Simulation summary

Crystal; System; Functional; Remark; Result
a-InZnO (In:Zn = 5:1); "O atom (bonded to 3 In; 3.91 Å from the defect) (the lower in coupling of 2 such) at interstitial H (charge -1; as a hydroxyl; nearest metals In at 2.5 Å, In at 2.6 Å, In at 2.6 Å, In at 2.8 Å and In at 2.9 Å)"; LAK on r2SCAN geometries; "such values missed their lab check; a learned potential made the glass; it may ionize in a larger cell; metals trap two of the electrons, and in HSE06 such forms are almost never as stable as charge +1"; ¹⁷O quadrupole coupling constant (C_Q) 4.47 MHz
a-InGaO (In:Ga = 3:1); "O atom (bonded to 3 In and 1 Ga; 3.68 Å from the defect) at interstitial H (charge +1; as a hydroxyl; nearest metals In at 2.5 Å, In at 2.7 Å, In at 2.9 Å, In at 3.2 Å and In at 3.3 Å)"; DFT (r2SCAN); "such values missed their lab check; a learned potential made the glass"; "¹⁷O quadrupole coupling constant (C_Q) -1.85 MHz; quadrupolar asymmetry parameter η_Q 0.20"